With PET-OMAD-S (machine-learned potential), we obtain for MgCd₅S₃Te₃ in P3m1, trigonal a Voigt–Reuss–Hill shear modulus of 11.20 GPa, a modulus of elasticity (Hill average) of 31.11 GPa, a second-order elastic constant C11 of 65.24 GPa, a second-order elastic constant C12 of 39.46 GPa, a second-order elastic constant C13 of 32.37 GPa and a second-order elastic constant C33 of 80.59 GPa.
Calculations on Mn₄Fe₂Pd₂CoNi₃ in I4mm, tetragonal with DFT-LDA yield a DOS near EF (about ±0.4 eV) of 1.033 states/eV per atom, a spin polarisation in the vicinity of the Fermi level of -20.56 % and a maximum atom-resolved spin moment of 3.431 μ_B.
With DFT (PBEsol), we obtain for TaPd12 in Im-3 a compression modulus of 188 GPa.
With DFT (PBEsol), we obtain for YTaPb in P4/nmm, tetragonal an average volume per atom of 23.7 A^3/atom.
With DFT (PBEsol), we obtain for Pd₃Cu₂AgIn₂ in R3m, rhombohedral a DOS near EF (about ±0.2 eV) of 0.362 states/eV per atom.
Calculations on CH7Ga3O in P-1 (-3.6% biaxial strain in the (010) plane) with rVV10 (remark: doubtful) yield an effective mass of electrons of 3.02 mₑ.
Calculations on Pb₂SnTi₃O₉ in P4/mmm, tetragonal with DFT-LDA (remark: doubtful: it includes the strain energy of another functional's geometry) yield a formation energy per atom of -2.73 eV/atom.
Calculations on MgCd5S4Te2 in P3m1 with DFT (PBEsol) yield a formation energy per atom of -0.59 eV/atom.
Calculations on Ba₂PtO₂F₂ in I4/mmm, tetragonal (biaxial ε∥ = -3.6%, (110) plane) with r2SCAN meta-GGA yield a lattice strain Δd/d0 of the (110) planes of 3.124 %.
Calculations on NiCuAl₄ in C2/m, monoclinic with HSE06 hybrid DFT yield a formation energy per atom of -0.21 eV/atom.
Calculations on SnSHCl in R3m, rhombohedral with rev-vdW-DF2 (remark: doubtful: it relaxed to a cell whose proportions differ from the given one's by over 8%) yield a formation energy per atom of 0.00 eV/atom.
Calculations on HfNb₂WO₁₀ in P4, tetragonal (at 10 GPa) with HSE06 hybrid DFT yield a threshold energy for strong absorption (10 per micrometer) of 5.157 eV, a power reflection coefficient at 589 nm of 13.40 %, an optical constant n at 589 nm of 2.155, an extinction coefficient κ (λ = 589 nm) of 0.000, an optical constant n at 193 nm of 2.335 and an extinction coefficient κ (λ = 193 nm) of 1.168.
Calculations on RbKSnCl₆ in I-4, tetragonal with HLE16 yield a mean clamped-ion dielectric constant of 2.389 and a static refractive index n(0) averaged over directions of 1.546.
With HSE06+D3(BJ), we obtain for AuCoCl₃ in Cmc2₁, orthorhombic a net magnetic moment μ of 0.60 μB/atom.
Calculations on Zn₄SSePo₂ in I-42m, tetragonal (uniaxially strained by +2% along [110]) with PET-MAD-S 1.6 (machine-learned potential) yield an average volume per atom of 26.2 A^3/atom.
Calculations on Zr7Ni6 in R-3m with HSE06 hybrid DFT yield a formation energy per atom of -0.26 eV/atom.
With revM11, we obtain for BaSrAg2Au2Sn2Se8 in P2 a theoretical minimum direct band gap of 5.431 eV.
With DFT (PBEsol), we obtain for Ti₄NbC₃N₂ in R-3m, rhombohedral a formation energy per atom of -1.30 eV/atom.
Calculations on Li₂ZnTi₃O₈ in P2₁3, cubic (biaxial ε∥ = +1.6%, (001) plane) with mBEEF yield a theoretical minimum direct band gap of 3.718 eV.
Calculations on Fe₂CoPd₉ in P4/mmm, tetragonal with BEEF-vdW yield a DOS near EF (about ±0.4 eV) of 1.128 states/eV per atom, a spin polarisation in the vicinity of the Fermi level of -55.71 % and a maximum atom-resolved spin moment of 3.295 μ_B.
With DFT (PBEsol), we obtain for Sm₄SbSe₃ in I4/mmm, tetragonal (biaxial ε∥ = -2%, (001) plane) an average volume per atom of 26.8 A^3/atom.
With GFN1-xTB (tight binding), we obtain for ScB₆As₇ in R3, rhombohedral a lowest zone-center optical phonon frequency (negative if imaginary) of 94.85 cm⁻¹.
With r2SCAN meta-GGA, we obtain for TaW2B4 in Immm a power reflection coefficient at 589 nm of 68.69 %, an optical constant n at 589 nm of 2.755 and an optical constant n at 193 nm of 2.170.
With HSE12, we obtain for NbRuCo in P6₃/mmc, hexagonal a theoretical energy band gap of 0.00 eV.